Compound & Space group & System & Functional & Theoretical E$_g$^dir [eV] \\
\hline
Hf1 Pt1 Si1 & F$\bar{4}$3m, no. 216 & (111) plane strained biaxially by +1.5%, remaining dimensions unchanged & GW (G0W0 from PBE) & 2.324 \\